According to HISS, ilmenite-type SnZnO3(10-11) (film thickness 8.7 Å) (remark: doubtful: it includes the strain energy of another functional's geometry) has a γ_surf of 1.88 J m-2.

At the r2SCAN+SOC level, Zn2CdS2Se(10-10) in No. 186 (film thickness 6.8 Å) (remark: doubtful: it includes the strain energy of another functional's geometry) shows a γ_surf of 0.38 J m-2.

According to HSE06, the (110) surface of V2FeGa in Ama2 (3.7 Å film) (remark: doubtful: it includes the strain energy of another functional's geometry) has a γ_surf of 2.21 J m-2.

According to rMS-RPBEl, the (110) surface of Au2GaSb in I-42d (11.2 Å film) (remark: doubtful: it includes the strain energy of another functional's geometry) has a γ_surf of 0.35 J m-2.

At the PBEsol level, AgAu(100) in No. 51 (film thickness 11.9 Å) shows a γ_surf of 0.98 J m-2.

According to PET-OMat-S (machine-learned potential), Bi2AuY(100) in No. 129 (film thickness 9.2 Å) has a γ_surf of 0.54 J m-2.

At the SevenNet-0 (machine-learned potential) level, CsO3Cl(11-20) in No. 160 (film thickness 12.7 Å) shows a γ_surf of 0.09 J m-2.

At the r²SCAN level, AlIrMn2(110) in No. 216 (film thickness 6.2 Å) shows a γ_surf of 1.84 J m-2.

According to r2SCAN+rVV10, Al2Fe2La2C(010) in No. 12 (film thickness 8.4 Å) has a γ_surf of 1.85 J m-2.

At the HISS level, ordered In0.25Al0.75P(010) in No. 8 (film thickness 5.9 Å) (remark: doubtful: it includes the strain energy of another functional's geometry) shows a γ_surf of 0.95 J m-2.

According to r²SCAN, Bi4Ni(100) in No. 125 (film thickness 9.7 Å) (remark: doubtful) has a γ_surf of 0.37 J m-2.

At the EAM (force field) level, the (010) surface of Ti2TaMo6 in C2/m (6.6 Å film) shows a γ_surf of 2.20 J m-2.